## amorphous Ga-Zn oxide (Ga:Zn = 5:1), O atom (bonded to 1 Ga and 2 Zn; 3.95 Å from the defect) at an O vacancy (charge 0; the missing O was bonded to 3 Ga; nearest metals Ga at 1.5 Å, Ga at 1.6 Å, Ga at 2.8 Å, Ga at 3.1 Å and Ga at 3.7 Å)
r2SCAN results
remark: such values missed their lab check; a learned potential made the glass
nuclear quadrupole coupling constant C_Q of ¹⁷O: 4.94 MHz
η_Q: 0.68

## dimerized Si(100) (2×1) with a monolayer of H, one on each dimer atom, V atom (in Cl2OV; bonded to O and 2 Cl, and to Si of the surface) of the adsorbed product of the step Si-H* + VOCl3 → Si-VOCl2* + HCl, adsorbed at a surface density of 0.85 × 10¹⁴ per cm²
HSE06 ΔSCF on r2SCAN+rVV10 geometries results
remark: not checked against measurements; the product may have lower forms; less sure, as electrons probably drifted into a level that the hole pulls down; less sure for a transition metal in a compound
E_B(V 2p3/2) − E_B(V 2p3/2 of gaseous VOCl3, site bonded to O and 3 Cl): -4.70 eV

## In-Ga-Zn oxide (amorphous, 3:1:1 metal atomic ratio), 13 O atoms (those within 4 Å of the defect) at interstitial H (charge -1; as H on metal; nearest metals Zn at 1.7 Å, In at 1.8 Å, Zn at 2.8 Å, Ga at 3.1 Å and In at 3.2 Å)
r2SCAN results
remark: not checked against measurements; a learned potential made the glass; usually not the lowest form at this charge; without the cell's charged background, about 0.2 eV higher per unit of positive charge
mean initial-state ΔE_B(O 1s) relative to the same atoms with no defect: -0.07 eV

## AlN (0001) face with adsorbed fluorine (F/top-layer Al atomic ratio = 0.75), surface F atom (bonded to Al; 0.1 Å below the adsorbate-free surface's top heavy atom; one of 6 alike) beside intact adsorbed SiMe3(NMe2), adsorbed at a surface density of 1.00 × 10¹⁴ per cm²
r2SCAN ΔSCF on r2SCAN+rVV10 geometries results
remark: its lab check passed, but had no case like this; the slab has an unscreened polarization field; the slab's own field lowers the top's lines by roughly 0.55 eV against the substrate's; a bond of the surface opens
BE(F 1s) relative to E_vac of the surface prior to adsorption (single-line experimental calibration): 690.21 eV

## In-Ga-Zn oxide (amorphous, 5:1:6 metal atomic ratio), O atom (bonded to 4 Zn; 2.95 Å from the defect) at an O vacancy with one H 2.5 Å away (charge -1; as H on metal; the missing O was bonded to 2 In and 2 Zn; the metals nearest to the vacant site are In at 1.6 Å, In at 1.9 Å, In at 2.5 Å, Zn at 2.5 Å and Zn at 2.8 Å)
r2SCAN results
remark: not checked against measurements; a learned potential made the glass; it may ionize in a larger cell; metals trap two of the electrons, and in HSE06 such forms are almost never as stable as charge +1; includes a lasting rearrangement of the glass; without the cell's charged background, about 0.2 eV higher per unit of positive charge; with the core hole its sign may differ
initial-state O 1s core-level binding energy shift relative to the O average in the defect-free film: -0.09 eV
ΔE_B(O 1s, initial state) with respect to the same site in the defect-free cell: 0.01 eV

## ordered Hf0.5Zr0.5O2 in Pc, W on the Hf site next to Y on the Hf site, polar orthorhombic phase, Hf and Zr in alternate (001) planes, charge 0, spin 1/2, about C1 symmetry, nucleus: W with 7 O at 1.89 to 2.25 Å, part of the defect and with the most spin
DD-PBE0 on HSE06 geometries results
remark: transition-metal guests' couplings missed their lab check; the orbital term is left out, and may be large; the isotropic part lacks core polarization
¹⁸³W anisotropic HFCC (A∥ − A_iso)/2: -32.9 MHz

## amorphous indium gallium oxide with an atomic In:Ga ratio of 2:1, O atom (bonded to 4 In; 3.31 Å from the defect) at interstitial H (charge -1; as a hydroxyl; nearest metals Ga at 2.4 Å, In at 2.5 Å, In at 2.6 Å, In at 2.6 Å and In at 2.9 Å)
LAK on r2SCAN geometries results
remark: such values missed their lab check; a learned potential made the glass; it may ionize in a larger cell; metals trap two of the electrons, and in HSE06 such forms are almost never as stable as charge +1; the sign means little, as η is near 1
nuclear quadrupole coupling constant C_Q of ¹⁷O: -2.77 MHz

## amorphous Ga-Zn oxide (Ga:Zn = 2:1), Zn atom (bonded to 5 O; to 4 O without the defect; 3.34 Å from the defect) at an O vacancy with one H 3.6 Å away (charge -1; as H on metal; the missing O was bonded to 2 Ga and 1 Zn; the metals nearest to the vacant site are Ga at 1.5 Å, Ga at 1.6 Å, Zn at 2.1 Å, Ga at 3.2 Å and Ga at 3.2 Å)
r2SCAN results
remark: not checked against measurements; a learned potential made the glass; metals trap two of the electrons; includes a lasting rearrangement of the glass; without the cell's charged background, about 0.2 eV higher per unit of positive charge; with the core hole its sign may differ
initial-state Zn 1s core-level binding energy shift relative to the Zn average in the defect-free film: -0.27 eV
ΔE_B(Zn 1s, initial state) with respect to the same site in the defect-free cell: 0.31 eV